Simulation summary

a shorted capacitor of tetragonal (P4mm) PbTiO3 (001) between SrO-ended SrRuO3(001) electrodes (17 cation planes thick, ending in TiO2, cubic perovskite SrRuO3 strained to fit the film, abrupt single-domain model, with Al in place of all the outermost cations at its top interface, polarized toward the top interface, reached by spontaneous reversal from the opposite polarity) was studied in PBEsol on r2SCAN+rVV10 geometries (remark: the same calculation in HSE06 missed its lab check; sensitive to spin; carriers spilled into the film in r2SCAN+rVV10, so barriers and fields reflect a pinned band edge, not the interface), where its E_C − E_F at the interface that the polarisation points away from equals 1.64 eV, its electron Schottky barrier height with polarization pointing toward the interface equals 0.75 eV, its depth of the valence-band maximum below the electrode Fermi level (P away from the interface) equals 0.01 eV and its depth of the valence-band maximum below the electrode Fermi level (P toward the interface) equals 0.91 eV. Within PBEsol with a finer k-mesh on r2SCAN+rVV10 geometries, a slab of Pca2_1 Hf₀.₅Zr₀.₅O₂(111) in contact on both sides with the V face of short-circuited VN(111) electrodes (6 cation planes thick, ordered alloy, rock-salt VN strained to fit the film, abrupt single-domain model, polarization counted from cubic fluorite) (remark: the same calculation in HSE06 missed its lab check; the electrode is strained by up to 6.9%; an electrode reconstructed) is found to have an E_C − E_F at the interface that the polarisation points away from of 0.91 eV, an electron Schottky barrier height with polarization pointing toward the interface of 0.82 eV, a depth of the valence-band maximum below the electrode Fermi level (P away from the interface) of 3.13 eV and a depth of the valence-band maximum below the electrode Fermi level (P toward the interface) of 3.23 eV. Within LDA on r2SCAN+rVV10 geometries, a shorted FeCAP made of (001)-oriented Pca21 Hf₀.₅Zr₀.₅O₂ and Mo(110) electrodes (8 cation planes thick, ordered alloy, bcc Mo strained to fit the film, abrupt single-domain model, polarization counted from cubic fluorite, with Nb in place of all the outermost cations and 1/2 O added for each outermost cation at its top interface, polarized toward the top interface) (remark: the same calculation in HSE06 missed its lab check) is found to have an E_C − E_F at the interface that the polarisation points away from of 1.37 eV, an electron Schottky barrier height with polarization pointing toward the interface of 1.35 eV, a depth of the valence-band maximum below the electrode Fermi level (P away from the interface) of 2.62 eV and a depth of the valence-band maximum below the electrode Fermi level (P toward the interface) of 2.64 eV. a shorted capacitor of tetragonal (P4mm) KNbO3 (001) between LaO-ended LaNiO3(001) electrodes (17 cation planes thick, ending in NbO2, cubic perovskite LaNiO3 strained to fit the film, abrupt single-domain model) was studied in RPBE on r2SCAN+rVV10 geometries (remark: the same calculation in HSE06 missed its lab check; sensitive to the k-mesh; carriers spilled into the film in r2SCAN+rVV10, so barriers and fields reflect a pinned band edge, not the interface; rough, as the potential in the film isn't linear), where its E_C − E_F at the interface that the polarisation points away from equals -0.35 eV, its electron Schottky barrier height with polarization pointing toward the interface equals -0.39 eV, its depth of the valence-band maximum below the electrode Fermi level (P away from the interface) equals 1.98 eV and its depth of the valence-band maximum below the electrode Fermi level (P toward the interface) equals 2.02 eV.